Simulation summary

formula  space group  case  theory  remark  electron affinity [eV]
rhombohedral MgHg3SeTe3(11-20) slab  #160  thickness t = 4.5 Å  HISS  -  3.51
tetragonal Rb2SrSnTe4(100) slab  #121  thickness t = 13.0 Å  LDA  -  4.18
orthorhombic CdHgS2(010) slab  #26  thickness t = 7.2 Å  vdW-DF3-opt2  -  5.01
Ge4SeSTe2  -  two-dimensional structure  PBEsol  doubtful  3.63
tetragonal Cs2AuH5(100) slab  #107  thickness t = 9.3 Å  HSE06  -  1.17
CsRbBr2F2  I4mm  (100) surface, 6.2 Å film  HSE06  -  2.92
monoclinic LuH2O2Cl(010) slab  #11  thickness t = 3.5 Å  r2SCAN+D3(BJ)+SOC  -  1.58
orthorhombic HgZn2S2Te(100) slab  #44  thickness t = 8.0 Å  r2SCAN  -  3.84
Sr2HfSnO6  I4/m  (100) surface, 5.7 Å film  PBEsol  -  2.49
orthorhombic HgZnS2(010) slab  #33  thickness t = 7.9 Å  r2SCAN  -  4.21
monoclinic Cu2ZnSiSSe3(010) slab  #8  thickness t = 11.5 Å  PBEsol  -  4.16
SrHN  Cmcm  (001) surface, 10.8 Å film  r2SCAN  -  1.10
ZnB2C8N8  -  neutral C vacancy (site 2 of 2) in a sheet, 19-atom cell  r2SCAN  doubtful  5.31
orthorhombic Sc2S2Se(100) slab  #71  thickness t = 7.4 Å  r2SCAN  -  3.89
hexagonal radium oxide (RaO)  #194  (11-20) face, thickness t = 7.8 Å  HSE06  -  0.75
HfSe3  P21/m  sheet, 2 layers  LDA  -  5.14
trigonal Ag2TeI6  #162  two-dimensional structure, 4-layer-thick film  rVV10  -  4.89
tetragonal NaMg2InSe4(100) slab  #121  thickness t = 12.5 Å  PBEsol+D3  -  4.13
orthorhombic Ag2SnS2Te(100) slab  #36  thickness t = 6.1 Å  r2SCAN  -  4.13
AuTe2Cl  Cm  (010) surface, 8.0 Å film  vdW-DF2  -  5.72
rhombohedral NiGaO3(100) slab  #148  thickness t = 8.2 Å  HSE06  -  7.16
BeHg3S4  I-42m  (100) surface, 14.0 Å film  r2SCAN+D3(BJ)  -  5.67
monoclinic GaAl2P2Sb(010) slab  #8  thickness t = 8.0 Å  HSE06  -  4.00
orthorhombic calcium peroxide (CaO2)  #71  (001) face, thickness t = 9.1 Å  HSEsol  -  0.95
monoclinic Sc2InN3(010) slab  #15  thickness t = 14.4 Å  HSE06  -  3.23
triclinic BaBi2F12  #2  two-dimensional structure, 2-layer-thick film  HSE06+D3(BJ)  -  7.27
trigonal MgZn2N2(11-20) slab  #164  thickness t = 5.0 Å  HISS  -  4.21
HfVO4  -  (001)-oriented film, approximately 10 Å in thickness, {110}-oriented with respect to the parent tetragonal axes  HSE06  doubtful  7.55
trigonal Ti2SnO6(10-11) slab  #162  thickness t = 12.4 Å  HSE06  -  4.44
BaIrPdO6  P312  (11-20) surface, 5.2 Å film  r2SCAN  doubtful  5.89
rhombohedral HfZrSnS6  #146  two-dimensional structure, layer number N = 1  HSE06+D3  -  5.67
Mn2Ta2O7  C2/m  (110) surface, 10.5 Å film  HSE06  not the ground state  2.89